Simulation summary

monoclinic AgCdGaTe$_{3}$ (Cm) by HSE06+D3 -> V/N 30.7 Å3/atom
Ta2V3C4 (C2/m), interstitial C by DFT-r2SCAN -> E$_{b}$ of one added C atom 0.42 eV, partial atomic volume of a single added C atom 5.1 Å^3, change in total cell magnetisation on addition of one carbon atom 0.00 μ_B
trirutile magnesium antimonate by HSE06 with spin-orbit coupling where it matters, at 300 K -> m*$_{DOS}$,e (HSE06) 0.32 mₑ
orthorhombic Cd$_{2}$ZnS$_{3}$ (Imm2) by DD-r²SCANH with spin-orbit coupling -> offset of the lowest direct gap above the band gap computed with DD-r²SCANH 0.00 eV
monoclinic Cu$_{2}$Al$_{2}$Se$_{3}$S (C2), beryllium substitutional on aluminum by the study of a defect in DD-RSH-CAM (with r²SCAN's lattice and size correction) -> defect acceptor level above the VBM (DD-RSH-CAM) 1.06 eV, deepest defect level from the nearest band edge (DD-RSH-CAM) 1.06 eV
monoclinic TlBiP$_{2}$S$_{6}$(001) surface (P2$_{1}$) by r²SCAN+rVV10 -> surface energy γ 0.28 J m⁻²
CuAu-ordered GaAs$_{0.5}$P$_{0.5}$ by DFT-HSE06 -> enthalpy of formation -0.48 eV/atom
rhombohedral Ba$_{3}$W$_{2}$O$_{9}$ (R$\bar{3}$m) by DFT-r2SCAN -> crystallographic density D$_{x}$ 7.71 g cm⁻³, energy above the convex hull of competing phases -2 meV per atom, cohesive energy 6.32 eV/atom
trigonal Sr$_{2}$SeBr$_{2}$ (P$\bar{3}$m1) by HSE06+D3 -> total magnetic moment per atom 0.00 μ_B/atom
rhombohedral ordered ZnTe$_{0.25}$Se$_{0.75}$ (R3m) by r²SCAN+rVV10 -> ionisation energy of a hydrogen-like donor 18.2 meV, donor Bohr radius 40.4 Å, static dielectric constant for point-charge screening 9.8
orthorhombic NbNiB (Cmcm) by DFT-r2SCAN -> enthalpy of formation -0.59 eV/atom
orthorhombic Ba$_{2}$CdSe$_{3}$ (Pnma) by r²SCAN+rVV10 -> total magnetic moment per atom 0.00 μ_B/atom
L12 Zr$_{3}$Al(111) surface by DFT-r2SCAN -> workfunction 4.11 eV
tetragonal YNi$_{4}$As$_{2}$ (P4$_{2}$/mnm) by DFT-r2SCAN -> calculated band gap 0.00 eV
rhombohedral Hf$_{8}$C$_{4}$N (R$\bar{3}$m), dilute Nb solute by DFT-r2SCAN -> enthalpy of dissolution per Nb atom 0.33 eV, enthalpy of dissolution per Nb atom at saturation 0.33 eV, volume change per Nb solute atom -2.6 Å^3
cubic TiNbTc$_{2}$ (Fm$\bar{3}$m) by r²SCAN+rVV10 -> V/N 15.3 Å3/atom
ScWN3 (C2/c) by DFT-r2SCAN -> V/N 14.0 Å3/atom
triclinic Sc$_{30}$Ti$_{6}$N$_{36}$Cl (P1), spin-unpolarized by DFT-r2SCAN -> crystallographic density D$_{x}$ 4.40 g cm⁻³, cohesive energy 6.43 eV/atom, density of states at the Fermi level 0.137 per eV per atom
Fe2CoAl4 (I4/mmm) by DFT-r2SCAN -> total magnetic moment per atom 0.31 μ_B/atom
triclinic La$_{8}$CrV$_{7}$O$_{32}$ (P1) by DFT-HSE06 (remark: the magnetic order is undecided) -> max. atomic moment 0.76 μ_B, magnetic polarization J 0.02 T
orthorhombic LiInSnO$_{4}$ (Imma) by r²SCAN+rVV10 -> total magnetic moment per atom 0.00 μ_B/atom
tetragonal ZnBeSi$_{2}$N$_{4}$ (I$\bar{4}$) by HSE06+D3 -> calculated band gap 4.80 eV
inverse spinel NiFe2O4 (Imma), (110) surface, on: anion by r²SCAN+U -> adsorption energy E$_{ads}$ of CH$_{3}$ on a surface anion -0.58 eV
CuHgInTe3 (Cm) by DFT-r2SCAN -> enthalpy of formation -0.31 eV/atom